La3FeO6 (space group #36), ferromagnetic configuration by LAK (remark: doubtful: it includes the strain energy of another functional's geometry) => E_form -3.37 eV/atom
BaAg2Al (space group Cmcm) by MACE-MPA-0 (machine-learned potential) => E_form -0.23 eV/atom
CdSnSeTe (space group #156) by r2SCAN+rVV10 => E_form -0.32 eV/atom
WNb3S7Te (space group Pm) by DFT-HSE06 (remark: doubtful: it includes the strain energy of another functional's geometry) => E_form -0.99 eV/atom